First-principles data

Q: What does r2SCAN+D3(BJ) give for a sheet of Zr2SSeTe2 (Pm) (3 layers)?
A: The cleaving energy is 0.37 J m-2.

Q: What does r2SCAN give for a (001)-oriented surface of GeSi5 (P2/c) (film thickness: 4.1 Å, termination: H)?
A: The electron affinity (EA) is 2.95 eV.

Task: estimate the r2SCAN+SOC result for La3YSn4 (Cm).
Answer: formation enthalpy -0.90 eV atom⁻¹

Task: estimate the PBEsol result for the (11-20) surface of IrCo4Ag3 (P3m1) (5.3 Å film).
Answer: γ_surf 1.88 J m-2

Q: What does PBEsol give for a thin (11-20)-oriented layer of GdPtP (approx. thickness 10 Å, Y instead of the outermost Gd)?
A: The theoretical band gap is 0.00 eV.

Task: estimate the HSE06 result for Sb_Te (site 1 of 4) in MgCd7Te8 (Fmm2) (1 out of 24).
Answer: energy of substitution 2.09 eV

Task: estimate the MACE-MPA-0 (machine-learned potential) result for CsPbCl2Br (P4/mbm).
Answer: second-order elastic constant C44 6.63 GPa, Poisson's ratio (Hill) 0.280, aggregate compressional wave velocity VP 2.622 km s⁻¹, transverse wave speed cT in a polycrystalline solid 1.448 km s⁻¹ and Debye temperature from elastic wave velocities 142.6 K

Q: What does mBEEF give for a neutral Mg vacancy (10-fold site) in Mg10LaPd2 (P-1) (26-atom cell)?
A: The mean density of states in a window of roughly ±0.4 eV centred on EF is 0.522 states/eV per atom.

Task: estimate the HSE12 result for Al5NP3As (Imm2).
Answer: theoretical lowest direct band-gap energy E_dir 2.141 eV

Task: estimate the r2SCAN result for Ti6PdSb (Pm-3).
Answer: Poisson's ratio (Hill) 0.288, aggregate compressional wave velocity VP 5.907 km s⁻¹, transverse wave speed cT in a polycrystalline solid 3.223 km s⁻¹ and Debye temperature from elastic wave velocities 418.0 K

Task: estimate the LDA result for MoWPt4Si6 (Pm).
Answer: mean density of states in a window of roughly ±0.4 eV centred on EF 0.222 states/eV per atom

Q: What does HSE06 give for Cu_Ir in SrLaIr2Ga2 (P-3m1) (1 out of 8)?
A: The mean density of states in a window of roughly ±0.4 eV centred on EF is 0.489 states/eV per atom.

Task: estimate the PBEsol result for a neutral Nb-on-Ru antisite in Nb3MoRu2 (P4/mmm) (24-atom cell).
Answer: mean density of states in a window of roughly ±0.4 eV centred on EF 0.661 states/eV per atom

Task: estimate the r2SCAN result for a (110)-oriented surface of Co5GaAl4 (P4/mmm) (slab thickness = 8.0 Å).
Answer: γ_surf 2.29 J m-2

Q: What does HSE06 give for a (010)-oriented surface of BeZnSe2 (Pmc21) (slab thickness = 6.6 Å)?
A: The theoretical band gap is 3.51 eV.

Q: What does PBEsol give for ZrTiNb2Ni4Si8 (I4mm)?
A: The mean atomic volume is 13.8 Å³ per atom.

Q: What does r2SCAN give for Mo substituting for V in VNi2Ga (Fm-3m) (1 in 8)?
A: The mean density of states in a window of roughly ±0.4 eV centred on EF is 0.851 states/eV per atom.

Q: What does r2SCAN+SOC give for a (001)-oriented surface of TaRh2 (Cmcm) (slab thickness = 9.7 Å)?
A: The mean density of states in a window of roughly ±0.2 eV centred on EF is 0.659 states/eV per atom.

Task: estimate the MACE-MPA-0 (machine-learned potential) result for Na_Ba (site 2 of 3) in 6H-Ba4Ta2O9 (P63/m) (1 out of 8).
Answer: energy of substitution 2.12 eV

Q: What does WC give for Ag_Rh in Y2RhSi2 (C2/m) (1 out of 6)?
A: The mean density of states in a window of roughly ±0.4 eV centred on EF is 0.635 states/eV per atom.

Task: estimate the optPBE-vdW result for Ge substituting for V in CsVCl6 (F-43m) (1 in 4).
Answer: energy of substitution 2.95 eV

Task: estimate the LDA result for a (100)-oriented surface of Al2PAs (Pca21) (slab thickness = 6.8 Å) (remark: doubtful: it includes the strain energy of another functional's geometry).
Answer: γ_surf 0.61 J m-2

Task: estimate the MS-PBEl result for K_Ba (site 1 of 2) in Ba3ScIr2O9 (P-3m1) (1 out of 6).
Answer: mean density of states in a window of roughly ±0.4 eV centred on EF 0.354 states/eV per atom, spin polarisation in the vicinity of the Fermi level -19.92 %, total spin magnetic moment of the cell 6.981 μB and largest single-site spin moment (m_max) 1.020 μB

Q: What does PBEsol give for a (001)-oriented surface of PtAu4Ag4 (I4/mmm) (slab thickness = 4.1 Å) (remark: doubtful: the k-mesh, or the interpolation on it, may be too coarse)?
A: The mean density of states in a window of roughly ±0.2 eV centred on EF is 0.249 states/eV per atom.